Computed values

According to r²SCAN, Er$_{2}$UPt$_{9}$ in No. 123 (remark: 4f levels left out) has a calculated band gap of 0.00 eV.
According to r²SCAN+rVV10, Cs$_{2}$PtGe$_{2}$ in No. 63 has an energy of formation of -0.22 eV per atom.
At the HSE06 level, TlZn$_{2}$RhSe$_{4}$ in No. 156 shows a calculated band gap of 1.13 eV.
According to r²SCAN, BaCuSi in No. 62 has a density of 4.80 g/cm³, a cohesive energy of 3.87 eV/atom and a states at Fermi level of 0.491 per eV per atom.
At the r²SCAN level, Na$_{3}$CuAg$_{2}$As$_{2}$ in No. 12 shows an energy of formation of -0.37 eV per atom.
According to HSE06, Na3(OH)Te in R3m has a calculated least direct gap of 3.20 eV.
According to HSE06, La2ZnPdO6 in P21/c has a net moment of 0.00 μB per atom.
At the r²SCAN+rVV10 level, SbAs in P213 shows a net moment of 0.00 μB per atom.
At the r²SCAN+rVV10 level, CsTi$_{11}$Bi$_{3}$ in No. 164 shows a bulk modulus of 53 GPa.
At the r²SCAN+rVV10 level, Li$_{2}$Mn$_{2}$O$_{7}$ in No. 15 shows a bulk modulus of 37 GPa.
At the r²SCAN+rVV10 level, Mg$_{4}$Te$_{3}$Se in No. 121 shows a volume of 31.4 Å³ per atom.
According to r²SCAN+U, MgFe$_{3}$Ge$_{2}$O$_{8}$ in No. 166 has a volume of 10.6 Å³ per atom.
At the HSE06 level, chalcopyrite CuAlS$_{2}$ shows a calculated least direct gap of 3.14 eV. Measurements on it find a band gap of 3.35 eV (chalcopyrite).
At the r²SCAN level, a neutral vacant Al site in Os$_{2}$VAl in No. 225 shows a change of the net moment by a vacancy of 0.00 μB.
According to HSE06, MnGeO$_{4}$ in No. 83 has a calculated least direct gap of 3.40 eV.
According to r²SCAN, OsSbP in No. 14 (elements: metals) has an energy of the cheapest swap of two unlike atoms of 5.41 eV.
At the DD-r²SCANH level, LiAlC in No. 129 shows a calculated band gap of 2.78 eV.
According to r²SCAN, LaBiHfO$_{6}$ in No. 149 has a shear modulus of 50 GPa and a Young's modulus of 133 GPa.
According to r²SCAN+rVV10, Mg$_{2}$InNbN$_{4}$ in No. 121 has a calculated band gap of 2.40 eV.
At the r²SCAN+rVV10 level, the (110) surface of MgCo2Ga4Ge in P2 (no spin) (remark: perhaps lowered by a distortion) shows a surface energy of 1.24 J/m².
According to DD-r²SCANH with spin-orbit coupling, Li11CuMo6O24 in P1 has an excess of the least direct gap over the band gap by DD-r2SCANH of 0.00 eV.
At the r²SCAN level, Fe$_{10}$Si$_{3}$Te$_{3}$ in No. 11 shows a density of 6.30 g/cm³, an energy above competing phases of 209 meV/atom, a cohesive energy of 4.20 eV/atom and a states at Fermi level of 0.45 per eV per atom.
According to HSE06, PdGeTeO$_{6}$ in No. 149 has a calculated least direct gap of 3.45 eV.
At the r²SCAN level, LiLuO$_{2}$ in No. 141 shows a shear modulus of 66 GPa and a Young's modulus of 165 GPa.